Simulation summary

| crystal | space group | case | functional | remark | formation energy [eV atom⁻¹] | expt. |
|---|---|---|---|---|---|---|
| Zr₂TiSiO₈ | I4̄m2 | - | DFT-LDA | doubtful: it includes the strain energy of another functional's geometry | -3.51 | - |
| L10 NiPt | - | - | GGA-PBE | - | -0.10 | Pt0.5Ni0.5 (alloy, Fm-3m): formation enthalpy -9.264 kJ/mol, or -0.09601 eV/atom (298 K, solid solution, from solid Pt and Ni) |
| RbAuC₂N₂ | R3̄ | - | MS2 | doubtful: it includes the strain energy of another functional's geometry | -0.04 | - |
| TaC | P63/mmc | - | GGA-PBEsol | doubtful: it includes the strain energy of another functional's geometry | -0.44 | TaC (Fm-3m): formation enthalpy -146.5 kJ/mol (298 K) |
| Hf₂TiS₆ | C2/m | two-dimensional structure, 1 monolayer | WC | doubtful: it includes the strain energy of another functional's geometry | -1.51 | - |
| BaFe₂PAs | I4mm | - | revPBE | doubtful: it includes the strain energy of another functional's geometry | -0.62 | - |
| Cs₄ZnHgCl₈ | Pm | - | PET-OMat-S (machine-learned potential) | - | -1.73 | - |
| CsK₃S₆ | Cm | - | GGA-PBEsol | - | -0.85 | - |
| Pb₂ZrTiO₆ | P4mm | - | MACE-MPA-0 (machine-learned potential) | - | -2.53 | - |
| GaAl3SbAs3 | Pm | - | WC | doubtful: it includes the strain energy of another functional's geometry | -0.32 | - |
| SnGe₃ | P3̄m1 | - | r2SCAN+D3(BJ)-ATM | doubtful: it includes the strain energy of another functional's geometry | 0.06 | - |
| Sc3In2N5 | R-3m | - | GGA-PBEsol | - | -1.16 | - |